DFT results

[r2SCAN] AlHf4Sn in I422, No. 97: Fermi-level density of states g(EF) in the presence of SOC = 0.55 per eV per atom
[r²SCAN+rVV10] HgSb2 in I4_1/amd, No. 141: Fermi-level density of states g(EF) in the presence of SOC = 0.35 per eV per atom
[r2SCAN] AuLa3 in Pnma, No. 62: Fermi-level density of states g(EF) in the presence of SOC = 0.90 per eV per atom
[r2SCAN] AuCu3Sn in P2_13, No. 198: Fermi-level density of states g(EF) in the presence of SOC = 0.40 per eV per atom
[r²SCAN+rVV10] As4Au2Sr3 in C2/m, No. 12: Fermi-level density of states g(EF) in the presence of SOC = 0.10 per eV per atom
[r2SCAN] Ni6Sc12Sn in Im-3, No. 204: Fermi-level density of states g(EF) in the presence of SOC = 1.07 per eV per atom
[r2SCAN] CoHfPt2 in P4/mmm, No. 123: Fermi-level density of states g(EF) in the presence of SOC = 0.22 per eV per atom, cohesion energy calculated with SO coupling = 6.09 eV atom⁻¹
[r2SCAN] Sr2Rh3PdSn4 in P-4m2: Fermi-level density of states g(EF) in the presence of SOC = 0.67 per eV per atom
[r2SCAN] Nb6AlSn in Pm-3: Fermi-level density of states g(EF) in the presence of SOC = 1.31 per eV per atom
[r²SCAN+rVV10] La5Sn2Te2 in Cmce: Fermi-level density of states g(EF) in the presence of SOC = 0.74 per eV per atom
[r2SCAN] AuRh5Se8 in F-43m: Fermi-level density of states g(EF) in the presence of SOC = 0.43 per eV per atom
[r2SCAN] Au2Mg2Sb in P4/mbm, No. 127: Fermi-level density of states g(EF) in the presence of SOC = 0.31 per eV per atom